DFT results

Task: estimate the transition-state theory on r2SCAN+rVV10 result for the reaction HfCp(NMe2)3 → Hf(C5H5)(NMe2)2* + NMe2* (HfCp(NMe2)3 = (cyclopentadienyl)tris(dimethylamido)hafnium) at a full inhibitor layer of octylphosphonic acid (bound by OctPO3H2 → PC8H18O3* + ½ H2; 5.7 per nm²), less one molecule per cell, on clean Ru(0001) surface (supercell area 1.57 nm², p_gas = 10 Pa) (remark: not checked against measurements; a surface atom is drawn up, over an unknown barrier; from a constrained structure, not a true saddle; the final products' energy is unknown; the reference layer relaxed to a lower form; with estimated vibrations).
Answer: log10(net TOF / s⁻¹) at 150 °C, without competing reactions -94.8, log10(net TOF / s⁻¹) at 250 °C, without competing reactions -78.0 and log10(net TOF / s⁻¹) at 350 °C, without competing reactions -66.6

Q: What does transition-state theory on ωB97M-V//r2SCAN+rVV10 give for MoO2Cl2 adsorbed on aminated m-HfO₂(001) with 3.8 bridging NH₂/nm² and 3.8 bridging OH/nm² (1.06 nm² of surface per supercell) (remark: not checked against measurements; the slab has a lower form)?
A: The Arrhenius activation energy for molecular desorption (250 °C) is 1.89 eV, the log10 k_des (k_des in s⁻¹) for desorption of the intact molecule at 150 °C is -4.6, the log10 k_des (k_des in s⁻¹) for desorption of the intact molecule at 250 °C is -0.2, the log10 k_des (k_des in s⁻¹) for desorption of the intact molecule at 350 °C is 2.7 and the log10 k_des (k_des in s⁻¹) for desorption of the intact molecule at 450 °C is 4.7.

Q: What does transition-state theory on r2SCAN+rVV10 give for the reaction MoO2(acac)2 → C10H13MoO6* + H* (by C-H scission, on the surface's metal atoms; MoO2(acac)2 = bis(acetylacetonato)dioxomolybdenum) on bare cubic TaN(100), distorted (1.54 nm² cell, gas at 10 Pa) (remark: this method missed its lab check on sticking probabilities; a structure isn't fully relaxed; crowded by its periodic images; its electronic state is in doubt; other bonds change too; the ideal slab's distortion is peculiar to this cell)?
A: The log10 of the probability of reaction per gas-surface collision at 250 °C is 0.0.

Task: estimate the transition-state theory on rev-vdW-DF2//r2SCAN+rVV10 result for the reaction [C4H9S]* + Ru(EtCp)2 → EtCp* + [C4H9S]Ru(EtCp) (Ru(EtCp)2 = bis(ethylcyclopentadienyl)ruthenium) at a full inhibitor layer of butanethiol (bound by BuSH → C4H9S* + ½ H2; 6.1 per nm²) on clean W(110) surface (supercell area 1.48 nm², p_gas = 10 Pa) (remark: not checked against measurements; an inhibitor lifts off the surface, over an unknown barrier; from a constrained structure, not a true saddle; its electronic state is in doubt; with estimated vibrations).
Answer: log k (base 10, k in s⁻¹) for the surface reaction from the adsorbed state at 250 °C -65.3

Q: What does transition-state theory on rev-vdW-DF2//r2SCAN+rVV10 give for the reaction Ge-H* + Si3H8 → Ge-SiH3* + SiH3(SiH3) on H-covered Si₀.₅Ge₀.₅(100)-(2×1) in which both atoms of every dimer carry one H each (supercell area 1.22 nm², p_gas = 10 Pa) (remark: this method missed its lab check on sticking probabilities; one random arrangement of the alloy; with estimated vibrations)?
A: The log10(net TOF / s⁻¹) at 150 °C, without competing reactions is -20.3, the log10(net TOF / s⁻¹) at 250 °C, without competing reactions is -16.6, the log10(net TOF / s⁻¹) at 350 °C, without competing reactions is -14.0 and the log10(net TOF / s⁻¹) at 450 °C, without competing reactions is -12.1.

Task: estimate the r2SCAN+rVV10 result for the reaction Ru(EtCp)2 → C14H17Ru* + H* (by C-H scission; Ru(EtCp)2 = bis(ethylcyclopentadienyl)ruthenium) at a full inhibitor layer of (dimethylamino)dimethyl(octyl)silane (bound by SiMe2(nOct)(NMe2) → SiC12H28N* + ½ H2; 1.3 per nm²) on clean Cu(111) surface (1.48 nm² of surface per supercell) (remark: an unconfirmed saddle; the inhibitors move aside, over an unknown barrier).
Answer: transition-state C–H distance (reacting atoms) 1.62 Å, transition-state H–Cu distance (reacting atoms) 1.74 Å and transition-state C–Cu distance (reacting atoms) 2.05 Å

Task: estimate the transition-state theory on r2SCAN+rVV10 result for the reaction C8H11O2Si* + H* → C6H6 + C2H6O2Si* at a full inhibitor layer of trimethoxy(phenyl)silane (bound by SiPh(OMe)3 + H* → SiC8H11O2* + CH4O; 1.8 per nm²) on amorphous Al₂O₃ with 7.2 OH per 100 Å² of surface (1.11 nm² of surface per supercell) (remark: this method missed its lab check on layers' densities and losses; one patch of a glass that a learned potential made; the slab has a lower form; with estimated vibrations).
Answer: log10(net TOF / s⁻¹) at 150 °C, without competing reactions -4.6, log10(net TOF / s⁻¹) at 250 °C, without competing reactions -1.3, log10(net TOF / s⁻¹) at 350 °C, without competing reactions 0.9 and log10(net TOF / s⁻¹) at 450 °C, without competing reactions 2.6

Task: estimate the HSE06-D3(BJ)//r2SCAN+rVV10 result for the reaction O-H* + Mn(iPr-amd)2 → O-Mn(iPr-amd)* + HiPr-amd (Mn(iPr-amd)2 = bis(N,N'-diisopropylacetamidinato)manganese) on methylated amorphous SiO₂ with 2.8 Si-CH₃/nm² and 1.4 OH/nm² (model of SiOCH) (1.45 nm² of surface per supercell) (remark: not checked against measurements; one patch of a glass that a learned potential made; the slab may have a lower form).
Answer: ΔE, separated reactants → adsorbed products -2.12 eV, reaction energy between isolated reactants and isolated products -0.44 eV and energy required to desorb the gaseous product 1.67 eV

Q: What does transition-state theory on r2SCAN+rVV10 give for the reaction Ru(EtCp)* + H2 → RuH(EtCp)* + H* (with that H on an atom that held the fragment) on amorphous Si3N4 with 4.3 NH2 and 4.3 NH per nm², carrying the product of N-H* + Ru(EtCp)(NC4H4) → N-Ru(EtCp)* + pyrrole (supercell area 1.16 nm², p_gas = 10 Pa) (remark: not checked against measurements; a higher saddle may lie on the way; a lower path may exist; its edge-sharing tetrahedra may be unusually reactive; one patch of a glass that a learned potential made; the precursor's own reaction is doubtful; the product can fall back, so it assumes a further step that takes 1 s; the slab has a lower form)?
A: The log10(net TOF / s⁻¹) at 150 °C, without competing reactions is -9.5, the log10(net TOF / s⁻¹) at 250 °C, without competing reactions is -9.8, the log10(net TOF / s⁻¹) at 350 °C, without competing reactions is -9.9 and the log10(net TOF / s⁻¹) at 450 °C, without competing reactions is -10.1.

Q: What does optB88-vdW//r2SCAN+rVV10 give for the reaction [C4H9S]* + HfCl4 → Cl* + [C4H9S]HfCl3 at a full inhibitor layer of butanethiol (bound by BuSH + NH2* → C4H9S* + NH3; 3.4 per nm²) on 2×1 reconstruction of Si(100) with one NH₂ and one H coadsorbed on each dimer and NH₂ at the same end of every dimer in a row (1.18 nm² of surface per supercell) (remark: not checked against measurements)?
A: The ΔE, separated reactants → adsorbed products is -0.24 eV.

Task: estimate the transition-state theory on r2SCAN+rVV10 result for the reaction MoOF3* + H2 → MoHOF2* + HF on m-ZrO₂(1̄11), hydroxylated with 4.5 μ2-OH per nm², bearing the product of O-H* + MoOF₄ → O-MoOF₃* + HF (supercell area 1.33 nm², p_gas = 10 Pa) (remark: not checked against measurements).
Answer: Arrhenius activation energy of the gaseous product's desorption step, 250 °C 0.40 eV, log10(ν_des / s⁻¹) of the gaseous product at 250 °C 15.2 and log10 k_des (k_des in s⁻¹) for the gaseous product at 250 °C 11.4

Task: estimate the r2SCAN+rVV10 result for the reaction Al(iBu)3 → C12H26Al* + H* (by C-H scission; Al(iBu)3 = triisobutylaluminium) at a full inhibitor layer of aniline (bound by aniline → C6H6N* + ½ H2; 2.6 per nm²) on bare Mo(110) (1.54 nm² cell) (remark: not checked against measurements; from a constrained structure, not a true saddle).
Answer: ETS relative to the separated reactants 1.99 eV, activation energy Ea referenced to the adsorbed state 3.14 eV and shift of the transition-state energy by the inhibitor, inhibited less uninhibited surface, each at its best site 4.55 eV

Q: What does transition-state theory on HSE06-D3(BJ)//r2SCAN+rVV10 give for the reaction HfCl4 → HfCl3* + Cl* at a full inhibitor layer of (dimethylamino)trimethylsilane (bound by SiMe3(NMe2) + H* → SiC3H9* + C2H7N; 2.8 per nm²), less one molecule per cell, on native oxide of Co metal (wurtzite CoO(0001) model, 5.7 bridging OH groups per nm²) (supercell area 1.40 nm², p_gas = 10 Pa) (remark: not checked against measurements; with estimated vibrations)?
A: The Arrhenius activation energy Ea with the adsorbed state as initial state, T = 250 °C is 0.24 eV, the log k (base 10, k in s⁻¹) for the surface reaction from the adsorbed state at 250 °C is 10.8, the log10 of the rate constant of the reverse reaction in s⁻¹ at 250 °C is 8.7 and the log10 of the forward rate per site in s⁻¹ at 250 °C, ignoring the reverse reaction is 4.1.

Q: What does RPBE//r2SCAN+rVV10 give for the reaction C5H13O3Si* + H2O → C5H14O3Si + OH* at a full inhibitor layer of trimethoxy(propyl)silane (bound by Si(nPr)(OMe)3 + H* → SiC5H13O2* + CH4O; 1.8 per nm²) on TiN(111) + 1 ML O (next-layer N sites) + 1/3 ML H (on O) (1.62 nm² of surface per supercell) (remark: r2SCAN+rVV10 missed its lab check on layers' densities and losses)?
A: The ΔE, separated reactants → adsorbed products is -0.70 eV, the reaction energy between isolated reactants and isolated products is -0.54 eV and the energy required to desorb the gaseous product is 0.16 eV.

Q: What does transition-state theory on rev-vdW-DF2//r2SCAN+rVV10 give for the reaction Hf(NMe2)4 → Hf(NMe2)3* + NMe2* (Hf(NMe2)4 = tetrakis(dimethylamido)hafnium) at a full inhibitor layer of ethanol (bound by EtOH → C2H5O* + H*; 5.1 per nm²), less one molecule per cell, on pristine C54-TiSi₂(001) (supercell area 1.57 nm², p_gas = 10 Pa) (remark: not checked against measurements; a lower path may exist; from a constrained structure, not a true saddle; the slab has a lower form; with estimated vibrations)?
A: The log k (base 10, k in s⁻¹) for the surface reaction from the adsorbed state at 250 °C is -5.6.

Q: What does optB88-vdW//r2SCAN+rVV10 give for the reaction MoO2Br* + H2 → (MoO2Br·H2)* (with its H-H bond parted) on amorphous WO3 with 4.1 OH per nm² (a model of tungsten's native oxide), carrying the product of O-H* + MoO2Br2 → O-MoO2Br* + HBr (1.46 nm² cell) (remark: not checked against measurements; one patch of a glass that a learned potential made; the path was followed in a higher electronic state)?
A: The ΔE, separated reactants → adsorbed products is 0.05 eV.

Q: What does HSE06-D3(BJ)//r2SCAN+rVV10 give for the reaction C2H5O* + H2 → EtOH + H* at a full inhibitor layer of ethanol (bound by EtOH + OH* → C2H5O* + H2O; 4.7 per nm²) on amorphous Ta₂O₅ with 4.7 OH per 100 Å² of surface (1.27 nm² of surface per supercell) (remark: r2SCAN+rVV10 missed its lab check on layers' densities and losses; a higher saddle may lie on the way; an unconfirmed saddle; one patch of a glass that a learned potential made; the slab has a lower form)?
A: The activation energy Ea referenced to the adsorbed state is 1.22 eV and the ETS relative to the separated reactants is 1.11 eV.